| Compound | Symmetry | Case | Functional | Remark | Result |
|---|---|---|---|---|---|
| SiH3N(C(CH3)(NCH3))(CH3)(ads) on Ru(10-15) | - | - | detailed balance with unit sticking on RPBE//rev-vdW-DF2 | the same calculation in rev-vdW-DF2 missed its lab check on binding energies | log10 of the rate constant for desorption in s⁻¹ at 200 °C -5.8; log10 of the rate constant for desorption in s⁻¹ at 300 °C -1.1; log10 of the rate constant for desorption in s⁻¹ at 400 °C 2.2 |
| clean (111) surface of copper | - | reaction Hf(NMe2)4 → C8H23HfN4* + H* (by C-H scission; Hf(NMe2)4 = tetrakis(dimethylamido)hafnium) at a full inhibitor layer of ethanol (bound by EtOH → C2H5O* + ½ H2; 4.7 per nm²), simulation cell cross-section 1.48 nm² | r2SCAN+rVV10 | not checked against measurements; a product has no bond to the surface, and might desorb; the inhibitors move aside, over an unknown barrier | ΔE, separated reactants → adsorbed products 0.68 eV |
| amorphous InGaZnO4 | - | In atom (bonded to 5 O and 1 H; to 5 O without the defect; 2.39 Å from the defect) at an O vacancy holding two H (charge +2; as one H on metal and a hydroxyl; the missing O was bonded to 1 In, 1 Ga and 1 Zn; nearest metals Ga at 1.8 Å, In at 2.4 Å, Zn at 2.5 Å, Zn at 3.0 Å and Ga at 3.6 Å) | r2SCAN | not checked against measurements; a learned potential made the glass; without the cell's charged background, about 0.2 eV higher per unit of positive charge; with the core hole its sign may differ | initial-state In 1s binding energy relative to the average for indium in the defect-free film 0.92 eV; initial-state contribution to the In 1s binding energy shift, referenced to the same atom with no defect present 0.54 eV |
| indium zinc oxide (amorphous, 1 In per 1 Zn) | - | 12 O atoms (those within 4 Å of the defect) at interstitial H (charge -1; as H on metal; nearest metals In at 1.8 Å, In at 2.0 Å, In at 2.9 Å, In at 2.9 Å and In at 3.0 Å) | r2SCAN | not checked against measurements; a learned potential made the glass; usually not the lowest form at this charge; without the cell's charged background, about 0.2 eV higher per unit of positive charge | initial-state ⟨E_B(defect) − E_B(no defect)⟩ for the O 1s level of the same atoms -0.09 eV |
| polar Pca2₁ ZrO2 containing Al on 6.25% of cation sites together with compensating O-site vacancies on 1.56% of O sites | - | film orientation (001), -2% biaxial strain, Zr30Al2O63 simulation cell, one quasi-random structure | r2SCAN+rVV10 | - | cell volume per cation 32.66 Å^3; average anion off-centering along the polar direction, relative to the fluorite sites 0.246 Å; σ_∥ (mean in-plane stress, tensile positive) -8.8 GPa |
| glassy In2O3 | - | O atom (of a hydroxyl; neighbours In at 2.23 Å (which has 6 O), In at 2.28 Å (6 O), In at 2.38 Å (6 O), In at 2.58 Å (6 O); H at 0.970 Å; 0.97 Å from the defect) at interstitial H (charge +1; as a hydroxyl; nearest metals In at 2.5 Å, In at 2.5 Å, In at 2.6 Å, In at 2.7 Å and In at 2.8 Å), convolved with a 1 eV broadening function, energies calibrated on the observed peak of ZnO | r2SCAN with half a core hole | such values missed their lab check; a learned potential made the glass | rising-edge energy at 0.25 Mb in the O K-edge absorption spectrum 533.42 eV; E_centroid (O K-edge XAS, 528–548 eV) 539.82 eV; location of the 1st of 2 maxima in the O K-edge absorption cross-section 535.1 eV; energy of the 2nd of 2 peaks in the O K-edge XANES 540.1 eV |
| monoclinic HfO2 | P21/c | interstitial W, charge -1, spin 1/2, about C1 symmetry, nucleus: Hf with 7 O at 2.04 to 2.23 Å, 5.24 Å from the atom with the most spin | PBEsol on HSE06 geometries | - | net spin within the atom's Voronoi cell 0.012 electrons |
| O-deficient, Ca-doped monoclinic ZrO2 (P21/c), 6.25% of cation sites holding Ca and 3.12% of O sites empty for charge neutrality | - | lattice-matched to the polar phase's (001) plane under -2% biaxial strain, own minimum-energy orientation, cation disorder from a single Zr30Ca2O62 SQS | r2SCAN+rVV10 | not checked against measurements; the monoclinic phase is strongly distorted | average low-frequency dielectric constant at constant strain 19.0; clamped out-of-plane static dielectric constant with the long axis normal to the film and the 2-fold axis in-plane 16.5; tr(ε_∞)/3 4.75; smallest principal static relative permittivity, strain-clamped 16.4; ε_2^S (static, ε_1^S ≤ ε_2^S ≤ ε_3^S, principal values) 19.5; largest principal low-frequency dielectric constant, clamped (fixed strain) 21.1 |
| TiAl3 (titanium trialuminide) | No. 139 | Pd dissolved, chemical-potential range limited by precipitation of the pure elements or by vacancies forming spontaneously, without other compounds as competing phases | RPBE on r2SCAN geometries | the same calculation in r2SCAN missed its lab check; this route is in doubt | equilibrium activation energy for diffusion by the Al vacancy mechanism, relative to its most stable site (Ti-rich limit) 2.72 eV; activation energy for Al-vacancy-mediated diffusion at equilibrium under Al-rich conditions, referenced to the most stable site 4.29 eV |
| w-AlN with 25% Y on the cation sublattice, ordered as complete columns parallel to c | - | mechanically free, Al36Y12N48 cell, homogeneous polarity inversion along the layered hexagonal pathway | r2SCAN | - | spontaneous polarisation along c, taken as half the switched charge 112.2 μC/cm² |
| cubic gallium arsenide | - | Er_Ga, neutral, defect concentration 1 × 10²⁰ cm⁻³ | r2SCAN + T-matrix and Boltzmann transport | this method missed its lab check | phonon thermal conductivity at 200 K 27.4 W m⁻¹ K⁻¹; phonon thermal conductivity at 400 K 16.1 W m⁻¹ K⁻¹; phonon thermal conductivity at 600 K 11.5 W m⁻¹ K⁻¹ |
| beta-silicon nitride | No. 176 | Fe_Si, net charge -1, electron spin 5/2, roughly Cs local symmetry | r2SCAN on HSE06 geometries | - | integrated spin density summed over all Fe sites 3.96 electrons; integrated spin density summed over all N sites 0.89 electrons; integrated spin density summed over all Si sites 0.14 electrons |
| clean (110) surface of tungsten | - | reaction [C4H10O3P]H* + MoO2Cl2 → [C4H10O3P]MoOCl2(OH)* at a full inhibitor layer of butylphosphonic acid (bound by BuPO3H2 → PC4H10O3* + ½ H2; 5.4 per nm²), simulation cell cross-section 1.48 nm² | rev-vdW-DF2//r2SCAN+rVV10 | not checked against measurements; the adsorbed precursor is ionized, so this holds only at about one per cell | activation barrier relative to the adsorbed state 0.94 eV |
| amorphous multicomponent oxide with In, Ga and Zn cations in a mole ratio of 1:4:1 | - | O atom (bonded to 2 In and 1 Ga; 3.35 Å from the defect) at an O vacancy holding one H (charge -1; as H on metal; the missing O was bonded to 1 In and 2 Ga; nearest metals Ga at 1.5 Å, In at 1.6 Å, Ga at 2.3 Å, Ga at 3.3 Å and Zn at 3.6 Å) | HSE06 on r2SCAN geometries | such values missed their lab check; a learned potential made the glass; metals trap two of the electrons, and in HSE06 such forms are almost never as stable as charge +1 | ¹⁷O quadrupolar coupling constant C_Q 5.86 MHz |
| Si(100)-(2×1), with one H on each dimer atom, then modified (added HCl: 2.5 per nm²) | - | recoil ejection of H from the surface, kick along the outward normal to the H atom, which has 1 H-Si bond to the surface and lies 0.32 Å below the highest atom, 1.18 nm² cell at 0 K, one trajectory after a recoil of 4.171 eV | r2SCAN molecular dynamics | - | restoring force on the hydrogen atom at t = 1.96 fs 2.45 eV/Å; restoring force on the hydrogen atom at t = 4.27 fs 2.84 eV/Å; restoring force on the hydrogen atom at t = 7.42 fs 1.41 eV/Å; restoring force on the hydrogen atom at t = 11.76 fs 0.58 eV/Å; restoring force on the hydrogen atom at t = 19.39 fs 0.13 eV/Å |
| Cl-covered α-cristobalite SiO2(101) (Cl coverage 4.9 nm⁻²) | - | simulation cell cross-section 1.63 nm² | r2SCAN+rVV10 | - | E_HOMO − E_vac of the slab -8.57 eV; lowest unoccupied eigenvalue of the slab, aligned to the vacuum level -1.79 eV |
| an O vacancy near the interface of amorphous HfO2 on amorphous InGa3Zn2O8 | - | 1.0 Å into the amorphous HfO2 from interface 1, total charge +2, reaction: H in the O vacancy + H on a nearby anion → the vacancy + H2 | r2SCAN + transition-state theory with a kT/h prefactor | one path at one site in one model; the H2 is bound to the site; the reactants have a lower arrangement; not checked against measurements | log10 of the ZPE-corrected forward rate constant in s⁻¹ at 125 °C 8.3; log10 of the ZPE-corrected forward rate constant in s⁻¹ at 400 °C 10.4 |
| Sn atom adsorbed on free-standing graphene containing a divacancy with 4 N-for-C substitutions around its edge | - | - | RPBE on r2SCAN+rVV10 geometries | the same calculation in r2SCAN+rVV10 missed its lab check | binding energy at the most stable site, relative to the free atom (positive = bound) 4.25 eV; penetration transition-state energy vs. free atom -0.66 eV; energy of the most strongly bound site measured from the adatom state on the pristine sheet -4.28 eV; energy change from an adatom on the pristine sheet to the transition state for crossing the sheet -0.69 eV |
| the gas-phase reaction Mo(O)HBr3 → MoOBr2 + HBr | - | - | ωB97M-V//PBE0-D3(BJ) | not checked against measurements; unsure, as CCSD(T) disagrees | heat of reaction at 298 K (ΔH, negative if exothermic) 41.8 kJ/mol; Gibbs free energy change of the reaction at 298 K and 1 bar -6 kJ/mol; Gibbs free energy change of the reaction at 500 K and 1 bar -39 kJ/mol; Gibbs free energy change of the reaction at 700 K and 1 bar -71 kJ/mol |
| adsorbed N2H4 on clean MgO(100) | - | not dissociated, surface concentration 0.71E14 cm-2 | r2SCAN+rVV10 | - | E_def(surface) 0.16 eV; deformation energy of the adsorbate 0.02 eV; interaction energy of the deformed adsorbate and surface -1.11 eV; nonlocal vdW term of the adsorption energy -0.18 eV; ΔZPE of adsorption 0.08 eV; largest harmonic wavenumber of the adsorbed species 3523 cm⁻¹ |
| fluorite calcium fluoride | - | Mg_i | r2SCAN | - | d_NN(Mg–F) at q = +2 2.13 Å |
| tetragonal (P42/nmc) HfO2 doped with 6.25 at.% Ce (cation basis) | - | lattice-matched to the polar phase's (111) plane under 0% biaxial strain, own minimum-energy orientation, cation disorder from a single Hf30Ce2O64 SQS | r2SCAN+rVV10 | this method missed its lab check; functionals disagree widely | average low-frequency dielectric constant at constant strain 77.7; clamped static out-of-plane κ for a fourfold axis about 55° to the film normal 88.4; smallest principal static relative permittivity, strain-clamped 18.3; ε_2^S (static, ε_1^S ≤ ε_2^S ≤ ε_3^S, principal values) 88.6; largest principal low-frequency dielectric constant, clamped (fixed strain) 126.1 |
| gaseous PtI2 | - | name: platinum diiodide | B2GP-PLYP-D3(BJ)//ωB97X-D3(BJ) | the singlet is spin-contaminated, so the true gap is probably about twice this | E(singlet) − E(triplet) 0.17 eV |
| cubic BAs | F-43m | Cr on B's site, charge +1, 2 unpaired electrons, no free-carrier scattering, 1e20 defects/cm³ | PBEsol (partly with r2SCAN force constants) + T-matrix and Boltzmann transport | the same calculation in r2SCAN missed its lab check on dopants that give free carriers; leaves out scattering by the defect's spin or reorientation; from a small supercell, whose images affect the defect strongly | relative reduction in κ_ph (300 K) 90 %; defect-induced thermal resistivity at 300 K 7.3 m K/kW |
| indium gallium oxide (amorphous, 1 In per 2 Ga) | - | Ga atom (bonded to 4 O; 3.19 Å from the defect) at interstitial H (charge -1; as H on metal; nearest metals In at 1.8 Å, Ga at 1.9 Å, Ga at 3.2 Å, In at 3.3 Å and Ga at 3.7 Å) | HSE06 on r2SCAN geometries | such values missed their lab check; a learned potential made the glass; usually not the lowest form at this charge | ⁷¹Ga quadrupolar coupling constant C_Q 16.1 MHz |
| HfMoSi | No. 62 | r2SCAN-optimized geometry with lattice parameters b < a < c | LAK + Boltzmann transport with a constant mean free path | not checked against measurements | three-axis average of the transverse orbital MR at a field-mean free path product of 100 T nm 2.7 %; three-axis average of the transverse orbital MR at a field-mean free path product of 1000 T nm 74 %; orbital contribution to the longitudinal magnetoresistance at Bλ = 100 T nm, averaged over x, y and z 1.1 %; orbital contribution to the longitudinal magnetoresistance at Bλ = 1000 T nm, averaged over x, y and z 21 % |
| LaPdCd | P-62m | r2SCAN structure | HSE06 | - | a-axis ρ₀λ figure of merit in the constant-mean-free-path approximation 25.2 ×10⁻¹⁶ Ω m²; ρ₀λ product along c (constant mean free path approximation) 12.2 ×10⁻¹⁶ Ω m²; ρλ product (constant mean free path, from the direction-averaged conductivity) 18.6 ×10⁻¹⁶ Ω m² |
| polar o-HfO2 co-doped on the cation sublattice with Al (3.12%) and Ta (3.12%) | - | fully relaxed, one Hf30AlTaO64 SQS, lowest unconstrained polarization switching pathway found for 32 f.u. | r2SCAN+rVV10 | - | cell volume per cation at the saddle point 33.06 Å^3; calculated electronic band gap (at the transition state) 4.44 eV |
| non-crystalline Ta2O5 with 4.7 surface OH groups per square nanometer | - | reaction O-H* + MoOF4 → O-MoF4(OH)*, simulation cell cross-section 1.27 nm² | r2SCAN+rVV10 | this method missed its lab check on barriers; a lower path may exist; a proton moves first, over the path's highest saddle; includes a surface proton's move; one patch of a glass that a learned potential made; other bonds change too; the slab has a lower form | activation barrier relative to the adsorbed state 0.37 eV |
| reaction C2H4* → 2 CH2* on Si/Ti-terminated C54-TiSi2(131) (axes a < b < c) | - | - | RPBE//rev-vdW-DF2 | - | E_TS − E_IS, with the adsorbed reactant as initial state 1.51 eV; transition-state level on the energy profile, with the gas-phase reactant as zero 0.86 eV |
| hydroxylated β-Ga2O3(010), with 5.8 terminal OH and 5.8 bridging OH per nm², after adsorbing 0.7 HF per nm² | - | 1.37 nm² cell | HSE06//r2SCAN+rVV10 | - | HOMO level of the slab's upper half relative to vacuum -8.02 eV; conduction band edge of the slab's upper half on the absolute (vacuum) scale -3.31 eV |
| substitution of C3H6NO2⁻ for H2O in aqueous [In(H2O)6]³⁺ to form [In(C3H7NO2)(OH)(H2O)4]²⁺ | - | ligand, in any protonation state: β-alaninate | ωB97M-V/SMD//B3LYP-D4 with 12 explicit outer waters plus a DLPNO-CCSD(T) correction found without them | the same calculation in ωB97M-V/SMD missed its lab check; the method's mean absolute error on like measurements is 2.3 log units | log10 of the complex formation constant at 25 °C 10.9 |